Q: What does r2SCAN+rVV10 give for the etch step (*O)3SiF + HCl(g) → (*O)2SiClF + *OH (HCl breaking the Si-O back bond) on α-cristobalite SiO2(101) with 4.9 F per nm² (1.63 nm² cell)?
A: The change in the cell's outward dipole (with the products adsorbed, from the surface before the step) is 0.21 e Å.

Q: What does r2SCAN+rVV10 give for the reaction N-H* + Zr(NMe2)4 → N-Zr(NMe2)3* + HNMe2 (first ligand exchange) on dimerized silicon (100)-(2×1) whose dimers each carry one hydrogen atom and one NH2 group, the latter always on the same side of the row (cell area 1.18 nm²)?
A: The change in the cell's outward dipole (at the transition state, from the surface before the step) is 0.19 e Å, the Hirshfeld charge of the reacting H atom (at the transition state) is 0.05 e, the Hirshfeld charge of the reacting Zr atom (at the transition state) is 0.94 e and the change in the cell's outward dipole (after the step, with any gaseous product gone, from the surface before the step) is 0.31 e Å.